Within r²SCAN, V_N near the Si₃N₄/Si(111) interface (at a depth of 1.2 Å in amorphous Si₃N₄ from interface 1, 3-fold coordinated by Si) (remark: one site in one model; the defect moves or rebonds away from this site; the same calculation in HSE06 missed its lab check) is found to have a transition level above valence band of Si (+1/-1) of 0.61 eV.

Within HISS, a Si vacancy containing 3 H atoms close to the interface between Si₄O₅N₂ and the underlying Si(001) (located in Si, interface 1 at a distance of 3.4 Å) (remark: one site in one model; the same calculation in HSE06 missed its lab check) is found to have a transition level above valence band of Si (+1/0) of 0.20 eV and a transition level above valence band of Si (0/-1) of 1.26 eV.